At the r2SCAN with spin–orbit coupling level, O4TaV (#12) shows a MAE/V of 0.080 MJ/m³ and a magnetocrystalline anisotropy energy of 0.038 meV per magnetic atom.
According to r2SCAN with HSE06 band edges, phosphorus incorporated on the silicon sublattice in wadsleyite (Mg2O4Si) (#74) (in the growth limit that most favours this defect) has a formation energy (E_F = E_g/2) of 0.69 eV.
According to r2SCAN with HSE06 band edges, a native niobium interstitial in LuNbO4 (#13) has a (+5/+4) defect level above the top of the valence band of 1.82 eV, a (+5/+4) defect level below the bottom of the conduction band of 3.15 eV, a (+4/+3) defect level above the top of the valence band of 2.51 eV, a (+4/+3) defect level below the bottom of the conduction band of 2.46 eV, a (+3/+2) defect level above the top of the valence band of 3.15 eV and a (+3/+2) defect level below the bottom of the conduction band of 1.82 eV.
According to r2SCAN with HSE06 band edges, Te on V's site in BaV2TeO8 (P21/c) (site 4e at 0.49 0.16 0.41, in the growth that favours it most) (remark: further charges may be stable) has an E_form at the VBM (q = +1) of -0.45 eV.